Computed values

HSE predicts that the (1 1 0) face of Ni2CuAl3 [No. 123] (film thickness 4.1 Å) (remark: doubtful: it includes the strain energy of another functional's geometry) has a surface energy of 1.54 J/m2.
r²SCAN gives the (1 0 0) face of Co8Pt3 [No. 12] (film thickness 3.9 Å) a calculated energy band gap of 0.00 eV.
r²SCAN predicts that a neutral Ta-on-Ni antisite in Ta3Ni2 [No. 139] (25-atom supercell, Ta-rich conditions) has an E_form of 1.22 eV.
LDA gives O substituting for N (next to 4 Ti and 2 Zr) in ZrTi2MoN2 [P2/m] (1 in 8) a DOS within ~0.4 eV of E_F of 0.530 states/eV per atom.
EAM (force field) gives the (1 0 0) face of Fe2Pt4Pd3 [No. 12] (film thickness 8.2 Å) a surface energy of 2.36 J/m2.
GGA-PBEsol gives a neutral Hf vacancy in MgHf2C [P63/mmc] (32-atom cell, from the pure elements) an E_form of 4.46 eV.
GGA-PBEsol predicts that N substituting for S (next to 4 Sc and 2 Sn) in Sc2SnS4 [P4/mmm] (25% N) has a DOS within ~0.4 eV of E_F of 0.130 states/eV per atom.
GGA-PBEsol gives a neutral vacant Y site in Y2AgSn [No. 123] (32-atom supercell, referenced to the pure elements) an E_form of 1.82 eV.
r²SCAN gives Re-site Bi in a sheet of ZrReSe4 (substituted fraction x = 1/6) an energy of substitution of 0.02 eV.
LDA gives Ti8AgAuGa6 [No. 139] a DOS within ~0.4 eV of E_F of 0.844 states/eV per atom.
r2SCAN+rVV10 predicts that a neutral Ni vacancy in WNi2 [Immm] (27-atom cell, Ni-rich) has an E_form of 2.37 eV.
HISS predicts that the (1 1 0) face of Sr2RuH6 [No. 225] (film thickness 8.0 Å) has a calculated energy band gap of 3.33 eV.